formula & symmetry & case & theory & remark & result \\
\hline
ReLi₂Cl₆ & R-3, no. 148 & - & DFT-LDA & not the ground state & harmonic mean of the directional hole effective masses 2.058 mₑ; largest on-site spin moment 2.225 μB \\
wurtzite AlP & P63mc & - & r²SCAN+D3(BJ) & - & energy relative to zinc blende 5.31 meV/atom \\
Pt₅Pd₃Si₈ & Pm, no. 6 & pressure: 1.5 GPa & DFT (PBEsol) & - & longest center-to-vertex distance in the Pd coordination polyhedron 2.886 Å; volumetric change -0.788 % \\
Sc3In2N5 & I4/mmm & -3% biaxial strain in the (001) plane, other dimensions held & revTPSS & - & calculated band gap Eg 0.21 eV \\